Simulation summary

With r²SCAN on HSE06 geometries, we obtain for Cu on Hf's site in HfSiO4 (I41/amd) (charge -2, spin 1/2, about C2v symmetry, nucleus: Si with 4 O at 1.61 to 1.64 Å, 3.58 Å from the atom with the most spin, mean of 2 alike) (remark: the isotropic part lacks core polarization) a ²⁹Si isotropic hyperfine coupling constant of -6.72 MHz and a ²⁹Si anisotropic hyperfine parameter b (with A∥ = a + 2b) of -1.04 MHz.

With G0W0@r²SCAN + r²SCAN relaxation energies, we obtain for a Se-on-O substitution in B-Nb₂O₅ (C2/c) (site 8f (2 × Nb, mean bond length 1.94 Å)) (remark: a charge may not be stable; the host's gap is unsure; not converged with the cell's size; not checked against measurements) a (5+/4+) charge transition level above the VBM of 2.08 eV.

Calculations on an ordered monolayer of the phosphonic acid C12H27O3P (R-PO(OH)2 → RPO3H* + H*, R = dodecyl, H* on a surface anion) on bare tetragonal SrTiO3(001), SrO-ended (3.3 molecules per square nanometre, with 1 in the computational cell) with optB88-vdW on rev-vdW-DF2 geometries (remark: not checked against measurements; protons moved, so the layer isn't quite the equation's product; includes a rearrangement of the surface) yield an average reaction energy per adsorbate (uncoated surface and gas as reference, negative = favourable) of -4.64 eV.

Calculations on a SnS-type SnGeSSe monolayer in which Ge and S sit on the upper side and Sn and Se on the lower side (relaxed from a polar initial structure) with LDA (remark: not checked against measurements) yield a length of the armchair lattice vector of 4.272 angstrom, a lattice parameter in the zigzag direction of 3.905 angstrom, a separation of the two outermost atomic planes of 2.66 angstrom, a polar metal displacement (armchair direction) of 0.358 angstrom, an in-plane electric polarisation (P_2D) of 318 pC/m and a vacuum-to-vacuum electrostatic potential step (top minus bottom) of -0.402 V.

Calculations on the band of the Ga-O stretch of OH bonded to Ga and Hf (one mode per cell) at the reacting site after the step O-H* + HfCl4 → O-HfCl3* + HCl on a-InGaZnO₄ surface at a coverage of 6.9 OH/nm² (slab model with a cell area of 1.2 nm²) with r²SCAN+rVV10 (remark: one small patch, and a learned potential made the glass; the product may have lower forms) yield a ⟨d⟩ of the stretching bonds of 1.920 angstrom and an axial component of the bond's Cartesian interatomic force constant of 8.9 eV/Å².

With r²SCAN-D4/SMD//B3LYP-D4, we obtain for hydrolysis of the In–As bond in the InAs cluster model In(OH)₂(H₂O)-AsH₂ by H2O in aqueous solution (hydrolytic cleavage in neat water with 6 additional explicit waters) (remark: this method missed its lab check; the metal has fewer neighbors than in many solids, so may react far more easily than its film; the metal may hold too few waters; ωB97M-V's barriers on metals are below measured ones) an effective activation Gibbs energy at 25 °C (maximum rise above the lowest preceding minimum, reactants included) of 91.7 kJ mol⁻¹ and a log10 k (Eyring, per bond, k in s⁻¹, 25 °C, pure water) of -3.3.

Calculations on the second transition state (TS2) in the mechanism by which HCl cleaves the Zn–S bond of Zn(OH)(H₂O)₂-SH (a cluster representing ZnS) in water (3 further explicit waters, etchant at 1 mol/L, its parts already together, a path on which the metal first binds the new group; at this point: Zn-S breaks) with ωB97M-V/SMD//B3LYP-D4 yield a Zn-S Wiberg bond order (bond to the leaving group) of 0.07, an IAO atomic charge at the Zn centre of 1.50 e and an IAO charge q(S) of the leaving atom of -0.85 e.

Calculations on the Cr interstitial in Hf (P6₃/mmc) with optB86b-vdW on r²SCAN geometries yield a μ(Cr) of 0 Bohr magnetons.

With RPBE//rev-vdW-DF2, we obtain for the C54-TiSi₂(111) surface step SiHCl₃(a) → SiCl₃(a) + H(a) (Si-terminated, 1.7 C₆H₆/nm² preadsorbed) (periodic surface cell of 1.82 square nanometres) (remark: an adsorbed state may be short-lived; no saddle, as the path falls straight to the products; the reactant is unbound in this method, so this means little) a forward barrier on the proposed reaction coordinate, measured from the adsorbed reactant of 0.22 eV.

With HSE06-D3(BJ)//r²SCAN+rVV10, we obtain for the reaction SbH3(g) → SbH2* + H* (dissociative adsorption; SbH2 goes to the Sn atom and H to the Ge atom) at the two atoms of one dimer (bare Ge and bare Sn) on otherwise H-covered Ge(001)-2×1 (2.56 nm² cell) (remark: r2SCAN+rVV10 missed its lab check on barriers; one fragment hasn't reached its own site) an activation energy from the adsorbed state of 0.59 eV and a saddle-point energy relative to the separated reactants of -0.41 eV.

Calculations on a Zn atom (bonded to 5 O; to 4 O without the defect; 3.19 Å from the defect) at an O vacancy with one H 2.5 Å away (charge -1; as H on metal; the missing O was bonded to 3 In and 1 Ga; the metals nearest to the vacant site are Ga at 1.6 Å, In at 2.1 Å, In at 2.2 Å, In at 2.4 Å and In at 3.6 Å) in In-Ga-Zn oxide (amorphous, 10:1:1 metal atomic ratio) with r2SCAN (remark: such values missed their lab check; a learned potential made the glass; the structure isn't a minimum in HSE06; metals trap two of the electrons, and in HSE06 such forms are almost never as stable as charge +1) yield a zinc-67 quadrupolar coupling C_Q of 24.9 MHz and a quadrupolar asymmetry parameter η_Q of 0.60.

Calculations on the gas-phase silylation GaF3 + SiHCl3 → Ga(SiCl3)F2 + HF with transition-state theory with Eckart tunneling on ωB97M-V//ωB97X-D3(BJ) (remark: not checked against measurements) yield a high-pressure-limit log₁₀(reaction efficiency per collision) at 100 °C of -22.9, a high-pressure-limit log₁₀(reaction efficiency per collision) at 200 °C of -19.1, a high-pressure-limit log₁₀(reaction efficiency per collision) at 300 °C of -16.6 and a high-pressure-limit log₁₀(reaction efficiency per collision) at 400 °C of -14.8.